Computed values

We ran HSE06 on the C(O)–Mg(Hf) pair in monoclinic HfO₂ in P2₁/c, no. 14 (most favourable atomic arrangement for each defect charge) (remark: the supercell may bias an open shell's anisotropy; not checked against measurements) and found that its P_min (q = 0), lowest principal value of the elastic dipole tensor Pij (P > 0 for expansion) is -3.6 eV, its median of the three elastic dipole tensor eigenvalues for the defect with charge 0 (positive when the crystal tends to expand) is -0.3 eV and its highest principal component of the elastic dipole tensor, P_max (charge state 0, positive for expansion of the host) is 7.4 eV.
We ran r²SCAN on interstitial H in zinc-blende AlAs in F-43m (in its lowest form at each charge) (remark: not checked against measurements) and found that its lowest eigenvalue of the elastic dipole tensor in charge state -1, with the Fermi level at the VBM (positive for lattice expansion) is -2.2 eV, its middle eigenvalue of the elastic dipole tensor, charge state -1, EF at the valence band maximum (positive for lattice expansion) is 1.0 eV and its P1 in the -1 charge state for EF = Ev (elastic dipole principal values ordered P1 ≥ P2 ≥ P3, positive for dilatation of the crystal) is 2.0 eV.
When Cd on In's site in bixbyite In2O3 in Ia-3 (in its lowest form at each charge) is calculated with HSE06 (remark: the supercell may bias an open shell's anisotropy; not checked against measurements), the P_min (q = 0), lowest principal value of the elastic dipole tensor Pij (P > 0 for expansion) is 1.3 eV, the median of the three elastic dipole tensor eigenvalues for the defect with charge 0 (positive when the crystal tends to expand) is 3.2 eV and the highest principal component of the elastic dipole tensor, P_max (charge state 0, positive for expansion of the host) is 4.2 eV.
When Au on Ti's site next to a vacancy of Ti in α-Ti in P63/mmc (in the lowest form on its migration path) is calculated with r²SCAN (remark: a rival form or path lies close; the same calculation in PBEsol missed its lab check), the minimum principal component of the elastic dipole tensor (positive = expansive) is -6.8 eV, the middle principal value of the elastic dipole tensor Pij (positive = expands the crystal) is -4.6 eV and the elastic dipole tensor, max. principal value (> 0 for expansion) is -4.1 eV.
We ran r²SCAN on Ca(Si) in 4H-SiC (most favourable atomic arrangement for each defect charge) (remark: not checked against measurements) and found that its lowest eigenvalue of the elastic dipole tensor in charge state -2, with the Fermi level at the VBM (positive for lattice expansion) is 20.7 eV, its middle eigenvalue of the elastic dipole tensor, charge state -2, EF at the valence band maximum (positive for lattice expansion) is 20.7 eV and its P1 in the -2 charge state for EF = Ev (elastic dipole principal values ordered P1 ≥ P2 ≥ P3, positive for dilatation of the crystal) is 22.2 eV.
We ran DD-r2SCAN on the O(N)–O(N) pair in wurtzite AlN in P6₃mc, no. 186 (most favourable atomic arrangement for each defect charge) (remark: the pair may not be bound; not checked against measurements) and found that its lowest eigenvalue of the elastic dipole tensor in charge state +2, with the Fermi level at the VBM (positive for lattice expansion) is -8.5 eV, its middle eigenvalue of the elastic dipole tensor, charge state +2, EF at the valence band maximum (positive for lattice expansion) is -7.8 eV and its P1 in the +2 charge state for EF = Ev (elastic dipole principal values ordered P1 ≥ P2 ≥ P3, positive for dilatation of the crystal) is 8.9 eV.
We ran r²SCAN on S(O) in HfZrO₄ in Pc, no. 7 (ordered alloy, ground-state structure in each charge state) (remark: not checked against measurements) and found that its P_min (q = 0), lowest principal value of the elastic dipole tensor Pij (P > 0 for expansion) is 1.8 eV, its median of the three elastic dipole tensor eigenvalues for the defect with charge 0 (positive when the crystal tends to expand) is 14.0 eV and its highest principal component of the elastic dipole tensor, P_max (charge state 0, positive for expansion of the host) is 22.0 eV.
When Co(Mo) in alpha-MoSi₂ is calculated with RPBE (remark: not checked against measurements), the minimum principal component of the elastic dipole tensor (positive = expansive) is -5.8 eV, the middle principal value of the elastic dipole tensor Pij (positive = expands the crystal) is -3.1 eV and the elastic dipole tensor, max. principal value (> 0 for expansion) is -3.1 eV.
We ran DD-r2SCAN on Mo(Al) in alpha-Al₂O₃ (most favourable atomic arrangement for each defect charge) (remark: the supercell may bias an open shell's anisotropy; not checked against measurements) and found that its P_min (q = 0), lowest principal value of the elastic dipole tensor Pij (P > 0 for expansion) is 14.6 eV, its median of the three elastic dipole tensor eigenvalues for the defect with charge 0 (positive when the crystal tends to expand) is 16.8 eV and its highest principal component of the elastic dipole tensor, P_max (charge state 0, positive for expansion of the host) is 16.8 eV.
We ran PBEsol on Ruᵢ in monoclinic ZrO₂ in P2₁/c, no. 14 (in the lowest-energy configuration along its migration path) (remark: a rival form or path lies close; the supercell may bias an open shell's anisotropy; not checked against measurements) and found that its lowest eigenvalue of the elastic dipole tensor in charge state +4, with the Fermi level at the VBM (positive for lattice expansion) is -4.7 eV, its middle eigenvalue of the elastic dipole tensor, charge state +4, EF at the valence band maximum (positive for lattice expansion) is 11.7 eV and its P1 in the +4 charge state for EF = Ev (elastic dipole principal values ordered P1 ≥ P2 ≥ P3, positive for dilatation of the crystal) is 26.0 eV.
We ran DD-r2SCAN on the Ge(Si)–Hᵢ pair in β-Si₃N₄ (most favourable atomic arrangement for each defect charge) (remark: not checked against measurements) and found that its lowest eigenvalue of the elastic dipole tensor in charge state +1, with the Fermi level at the VBM (positive for lattice expansion) is 8.5 eV, its middle eigenvalue of the elastic dipole tensor, charge state +1, EF at the valence band maximum (positive for lattice expansion) is 9.6 eV and its P1 in the +1 charge state for EF = Ev (elastic dipole principal values ordered P1 ≥ P2 ≥ P3, positive for dilatation of the crystal) is 11.1 eV.
When the B(Si)–Sb(Si) pair in zinc blende SiGe (ordered alloy, ground-state structure in each charge state) is calculated with r²SCAN (remark: not checked against measurements), the P_min (q = 0), lowest principal value of the elastic dipole tensor Pij (P > 0 for expansion) is -2.5 eV, the median of the three elastic dipole tensor eigenvalues for the defect with charge 0 (positive when the crystal tends to expand) is -2.4 eV and the highest principal component of the elastic dipole tensor, P_max (charge state 0, positive for expansion of the host) is -1.7 eV.